Simulation summary

Q: What does PBEsol ΔSCF on r2SCAN+rVV10 geometries give for an F atom (bonded to C; one of 3 alike) of intact adsorbed CF3COOH on p(2×1)-O/Mo(110) (0.5 ML, threefold hollow) (at a coverage of 0.89/nm²) (remark: not checked against measurements; at best metastable, as a reacted form is lower)?
A: The core-level F 1s binding-energy shift (relative to F bonded to C in gaseous CF3COOH, after adding the adsorbate-free surface's work function) is -1.24 eV.

Q: What does transition-state theory on r2SCAN+rVV10 give for the reaction Si-C + HF → Si-F + H-C of one molecule with one Si-C bond in hybrid organosilica glass (SiCOH) with CH2 substituted for one in four bridging oxygens (simulation cell Si32C16O48H32) (representative scissile bond of 1.86 Å, attacked Si center bearing 2 O and 2 C, departing C bearing 2 H and 2 Si, angled 108°, 110° and 118° from that bond) (remark: not checked against measurements; the glass is a bond-switching model; no tunnelling or back reaction)?
A: The log10 of the prefactor in s⁻¹ (including the zero-point term, 25 °C) is 13.7, the log10 of the rate constant in s⁻¹ (once the molecule is beside the bond, 400 °C) is -2.5, the log10 of the rate per bond in s⁻¹ (in equilibrium with the gas at 1 bar, 400 °C) is -5.4, the log10 of the prefactor in s⁻¹ (including the zero-point term, 400 °C) is 12.8, the log10 of the rate constant in s⁻¹ (once the molecule is beside the bond, 900 °C) is 3.7 and the log10 of the rate per bond in s⁻¹ (in equilibrium with the gas at 1 bar, 900 °C) is -0.6.

Task: estimate the r2SCAN+rVV10 result for bis(tert-butylimido)bis(dimethylamido)molybdenum adsorbed on a full inhibitor layer of acetic acid (bound by AcOH → C2H3O2* + ½ H2; 7.4 per nm²) on bare W(110) slab (lateral cell area: 1.48 nm²) (remark: not checked against measurements).
Answer: molecular adsorption energy (negative if bound) -0.69 eV

Q: What does LDA on r2SCAN geometries give for slip by [100] on (010) in HfSi2 (Cmcm) (between atomic planes 1.55 Å apart, axes c < a < b) (remark: not checked against measurements)?
A: The unstable stacking fault energy (relaxed only along the normal) is 2111 mJ/m².

Task: estimate the HSE06 on r2SCAN geometries result for the (111) coherent twin boundary in ZnSe (F-43m) (rotational twin, 3% out-of-plane tensile strain, constant-stress energetics (work against the stress included)).
Answer: step in an electron's potential energy across the fault (going towards the cation face) 0.007 eV

Task: estimate the r2SCAN+rVV10//rev-vdW-DF2 result for Rh(EtCp) adsorbed on Rh(111) precovered with 4.0 N per nm² (simulation cell of 1.01 nm² in the surface plane) (remark: the same calculation in rev-vdW-DF2 missed its lab check on clean surfaces; the slab's lower magnetic state isn't used).
Answer: formation energy (against Rh(s), CH4(g) and H2(g)) 6.29 eV and change in adsorption energy from the clean surface (positive if weaker) -0.33 eV

Q: What does r2SCAN+rVV10//rev-vdW-DF2 give for the reaction Ta(CH3NCH2)* → Ta* + CH3NCH2* on Al-terminated Al3Ta(110) (remark: this method puts whole depositions too far uphill)?
A: The reaction energy (each species adsorbed separately) is 1.26 eV.

Q: What does RPBE//rev-vdW-DF2 give for the reaction CH4* → CH3* + H* on Al-terminated RuAl(100) precovered with 5.6 CH3 per nm² (simulation cell of 1.07 nm² in the surface plane) (remark: not checked against measurements; the layer rearranges into a higher form than its reference, and a lower one may exist)?
A: The reaction energy (each species adsorbed separately) is 0.82 eV.

Task: estimate the CCSD(T)//ωB97X-D3(BJ) result for gas-phase negative ion formation via e⁻ + InHI2 → InI2 + H⁻ (remark: not checked against measurements).
Answer: thermochemical threshold energy at 0 K 1.97 eV

Q: What does optB88-vdW//rev-vdW-DF2 give for CHCC adsorbed on silicon-terminated CoSi2(111) after deposition of 16.1 at./nm² of silicon (simulation cell of 1.12 nm² in the surface plane) (remark: the same calculation in rev-vdW-DF2 missed its lab check on clean surfaces)?
A: The formation energy (against CH4(g) and H2(g)) is 5.71 eV and the change in adsorption energy from the clean surface (positive if weaker) is 0.55 eV.

Task: estimate the r2SCAN + Landauer transport result for the asymmetric 53° grain boundary (12 -10 -2 3)/(-4 -6 10 13) in hcp Ru with interstitial O (MLFF-screened site, rank 12 out of 161 counting from the most stable, areal solute concentration 0.77 atoms/nm²) (remark: this method missed its lab check on pure metals' clean boundaries; it moved off that site as it relaxed).
Answer: specific resistance added to the clean boundary's 0.015 fΩ m², specific resistance 0.802 fΩ m², mean electron reflection probability (incident from the (12 -10 -2 3) grain) 52.4 %, mean electron reflection probability (incident from the (-4 -6 10 13) grain) 59.5 % and Landauer conductance per area 0.6980 ×10¹⁵ S/m²

Task: estimate the HSE06 on r2SCAN geometries result for an O atom (bonded to 4 In; to 2 In and 1 Ga without the defect; 1.91 Å from the defect) at an O vacancy holding one H (charge -1; as H on metal; the missing O was bonded to 2 In and 1 Ga; nearest metals In at 1.7 Å, In at 1.8 Å, In at 2.1 Å, In at 3.0 Å and In at 3.6 Å) in a-InGaZnO (In:Ga:Zn = 4:1:1) (remark: such values missed their lab check; a learned potential made the glass; it may ionize in a larger cell; metals trap two of the electrons, and in HSE06 such forms are almost never as stable as charge +1; the sign means little, as η is near 1).
Answer: quadrupole coupling C_Q of ¹⁷O 3.33 MHz

Q: What does r2SCAN give for an O atom (bonded to 2 In and 2 Zn; 3.29 Å from the defect) at interstitial H (charge +1; as a hydroxyl; nearest metals Zn at 2.3 Å, In at 2.6 Å, In at 2.8 Å, Ga at 2.8 Å and Zn at 3.3 Å) in amorphous In-Ga-Zn oxide (In:Ga:Zn = 1:1:2) (remark: not checked against measurements; a learned potential made the glass; without the cell's charged background, about 0.2 eV higher per unit of positive charge; with the core hole its sign may differ)?
A: The initial-state O 1s binding-energy shift (relative to its element's mean in the defect-free film) is -0.35 eV and the initial-state O 1s binding-energy shift (relative to the same atom without the defect) is 0.31 eV.

Q: What does RPBE//r2SCAN+rVV10 give for the removal of one surface atom as H2O(g) on otherwise bare anatase TiO2(101) slab carrying 3.4 adsorbed HBr per nm² (lateral cell area of 1.16 nm²) (remark: not checked against measurements; an upper bound)?
A: The removal energy (at the easiest site found, with any ligands taken from the surface) is 0.68 eV.

Q: What does r2SCAN+rVV10//rev-vdW-DF2 give for the reaction Ta(N(CH3)2)2(NH3)* → Ta(N(CH3)2)2* + NH3* on N-terminated ε-TaN(10-11) (remark: the same calculation in rev-vdW-DF2 missed its lab check)?
A: The activation barrier from the adsorbed reactant is 0.82 eV.

Task: estimate the a collision-limit estimate on r2SCAN-D4//PBE0-D3(BJ) result for the gas-phase reaction AlH2(SH) → AlH2 + SH (remark: not checked against measurements).
Answer: log10 of an upper bound on the high-pressure rate constant in s⁻¹ (200 °C) -26.1, log10 of an upper bound on the high-pressure rate constant in s⁻¹ (300 °C) -18.6 and log10 of an upper bound on the high-pressure rate constant in s⁻¹ (400 °C) -13.3

Q: What does PBE0-D3(BJ) give for the gas-phase reaction Ir(dmae)3 → Ir(dmae)2 + dmae (dmae: 2-dimethylaminoethoxo) (remark: not checked against measurements; the functionals disagree widely)?
A: The bond dissociation enthalpy at 298 K is 194.5 kJ/mol and the reaction entropy at 298 K and 1 bar is 264 J/(mol K).

Task: estimate the PBEsol on r2SCAN+rVV10 geometries result for an unsupported 14-cation-layer slab model of the (01-12) surface of α-Ga2O3 (corundum, R-3c) (indexed with a = 5.0 Å, b = 5.0 Å, c = 13.4 Å, no adsorbates) (remark: not checked against measurements).
Answer: surface energy (mean of both faces) 1.39 J/m2, energy relative to the bulk β (C2/m) phase 189.7 meV per cation, energy of the crystal that it was cut from relative to the bulk β (C2/m) phase 24.7 meV per cation and magnitude of the difference between its faces' vacuum levels 0.00 eV

Task: estimate the HSE06 result for the Co interstitial (Co_i) in monoclinic HfO2 (spin-polarized, total moment 0 μB at charge state -1 and 1 μB at charge state -2) (remark: one charge is never the lowest (negative U)).
Answer: mass-weighted displacement ΔQ between the charge states (-1/-2) 7.09 amu^½ Å and largest displacement of an atom between the charge states (-1/-2) 0.90 Å

Task: estimate the r2SCAN+rVV10 with HSE06 band edges + a polaron self-interaction correction result for a substitutional Ag impurity at the B site (Ag_B) in hexagonal BN (dopant-favourable growth limit, (Δμ_Ag, Δμ_B) = (0, -1.77) eV with respect to the elements) (remark: not converged with the cell's size; not checked against measurements).
Answer: formation energy with Fermi level at valence band top (charge -1) 10.45 eV

Q: What does HSE06 give for Al on N's site in wurtzite AlN (P63mc) (charge +1, spin 3/2, about C3v symmetry, nucleus: Al with 4 N at 1.87 to 1.90 Å, 4.91 Å from the atom with the most spin, mean of 6 alike) (remark: the isotropic part lacks core polarization)?
A: The isotropic ²⁷Al hyperfine coupling a is 4.00 MHz and the axial ²⁷Al hyperfine coupling b (A∥ = a + 2b) is 0.54 MHz.

Q: What does LAK on r2SCAN geometries give for an In atom (with a share of the trapped electrons; neighbours O at 2.15, 2.17, 2.19 and 2.58 Å; nearest metal Ga at 2.65 Å; 1.97 Å from the defect) at an O vacancy holding one H (charge -1; as H on metal; the missing O was bonded to 2 In and 1 Ga; nearest metals Ga at 1.9 Å, In at 2.0 Å, In at 2.2 Å, Zn at 3.3 Å and Zn at 3.4 Å) in low-density a-InGaZnO4 (ρ = 4.75 g/cm³) (remark: such values missed their lab check, which had only other elements; a learned potential made the glass; the structure isn't a minimum in HSE06; metals trap two of the electrons, and in HSE06 such forms are almost never as stable as charge +1; the sign means little, as η is near 1)?
A: The quadrupole coupling C_Q of ¹¹⁵In is -253 MHz and the field-gradient asymmetry η is 0.90.

Task: estimate the RPBE + transition-state theory with a kT/h prefactor result for a near-interface O dangling bond back-bonded to two Hf for amorphous HfO2 on monolayer WSe2 (1.2 Å into the amorphous HfO2 from interface 2, total charge 0, reaction: O-H → bare O + H on a nearby anion) (remark: one path at one site in one model; not checked against measurements).
Answer: log10 of the zero-point-corrected forward rate per second (at 125 °C) 9.4 and log10 of the zero-point-corrected forward rate per second (at 400 °C) 11.1

Task: estimate the PBEsol ΔSCF on r2SCAN+rVV10 geometries result for an F atom (in C5HF6O2, which has no bond to the surface; bonded to C; one of 6 alike) of reacted hexafluoroacetylacetone (enol) (split into C5HF6O2 (with no bond to the surface) and H (on O)) on hydroxylated α-Al2O3(0001), with 15.3 bridging OH per nm² (coverage 0.73 per nm²) (remark: not checked against measurements; other products may be lower).
Answer: core-level F 1s binding-energy shift (relative to F bonded to C in gaseous Hhfac, 1.35 Å from its heavy neighbour) -1.91 eV

Task: estimate the r2SCAN+rVV10 on rev-vdW-DF2 geometries result for an ordered monolayer of the carboxylic acid C19H38O2 (R-COOH → RCOO* + ½ H2, R = octadecyl) on unmodified iridium (111) (1-molecule cell, 3.93 molecules/nm²) (remark: not checked against measurements).
Answer: work function of the uncoated surface 5.64 eV

Q: What does TASK give for an N-vacancy center plus extra H in the near-interface region of the Si3N4/Si(001) structure (0.1 Å from interface 1 on the Si side) (remark: one site in one model; one charge is only metastable; includes a wider rearrangement of the stack; the same calculation in HSE06 missed its lab check)?
A: The transition level above valence band of Si (+2/+1) is -0.38 eV and the transition level above valence band of Si (+1/0) is -0.52 eV.

Task: estimate the r2SCAN result for an O atom (bonded to 2 In and 1 Zn; to 2 In and 2 Zn without the defect; 1.45 Å from the defect) at an O vacancy holding two H (charge +2; as one H on metal and a hydroxyl; the missing O was bonded to 1 In and 3 Zn; nearest metals Zn at 1.8 Å, In at 2.0 Å, Zn at 2.4 Å, Zn at 2.4 Å and In at 3.6 Å) in a-InGaZnO (In:Ga:Zn = 5:1:6) (remark: not checked against measurements; a learned potential made the glass; includes a lasting rearrangement of the glass; without the cell's charged background, about 0.2 eV higher per unit of positive charge; with the core hole its sign may differ).
Answer: initial-state O 1s binding-energy shift (relative to its element's mean in the defect-free film) -0.35 eV and initial-state O 1s binding-energy shift (relative to the same atom without the defect) -0.16 eV

Q: What does ωB97M-V/SMD//B3LYP-D4 give for the breaking of the Ta-O bond in a cluster model of Ta2O5, TaO(OH)2-OTaO(OH)2, on reaction with H2SO4 in the aqueous phase (extra explicit H2O: 3, etchant: 1 mol/L, preassociated, pathway: metal binds incoming ligand first) (remark: this method missed its lab check; the change with temperature is unreliable; the metal has fewer neighbors than in many solids, so may react far more easily than its film; the metal may hold too few waters; ωB97M-V's barriers on metals are below measured ones; forms with a further bridge, which can be much lower, were left out)?
A: The Gibbs energy barrier at 80 °C (largest rise from the reactants or any minimum reached first) is 60.7 kJ/mol, the log10 of the Eyring rate per bond in s⁻¹ (80 °C, 1 mol/L of preassociated etchant) is 3.9, the Gibbs energy barrier at 160 °C (largest rise from the reactants or any minimum reached first) is 61.5 kJ/mol and the log10 of the Eyring rate per bond in s⁻¹ (160 °C, 1 mol/L of preassociated etchant) is 5.5.

Q: What does rev-vdW-DF2 give for gaseous Hf(C5H5)(NMe2)2Cl (from the crystal with space group P21/c, 4 formula units per primitive cell, hypothetical packing copied from the Ti analogue)?
A: The dipole moment is 2.97 D, the mean Hf-Cl bond length is 2.397 Å, the mean Hf-N bond length is 2.025 Å and the mean Hf-C bond length is 2.509 Å.

Q: What does PBEsol give for V-substituted orthorhombic Pca2_1 Hf0.5Zr0.5O2 (V on 12.5% of cation sites) compensated by vacancies on 3.12% of cation sites (zero stress, single Zr14Hf13V4O64 SQS, single domain, axis 1 ∥ long axis, axis 3 ∥ P (fluorite reference)) (remark: not checked against measurements)?
A: The piezoelectric constant e33 is -2.37 C/m², the piezoelectric constant e31 is -5.43 C/m², the piezoelectric constant e32 is -3.23 C/m², the piezoelectric constant e15 is -1.00 C/m² and the piezoelectric constant e24 is 0.40 C/m².

Q: What does r2SCAN+rVV10 give for SiH(NMe2)3 adsorbed on bare α-quartz SiO2(0001), closed by siloxane bridges (coverage 0.70 per nm², intact)?
A: The shortest nonbonded distance from adsorbate H to surface Si is 3.03 Å and the largest change in Si-N bond length on adsorption is 0.013 Å.

Q: What does CCSD(T)//ωB97X-D3(BJ) give for the gas-phase abstraction reaction of AlF3 with CH3 to give AlF2 and CH3F (remark: the same calculation in ωB97M-V missed its lab check on activation energies)?
A: The activation enthalpy at 298 K (from separated reactants, doublet path) is 214.3 kJ/mol.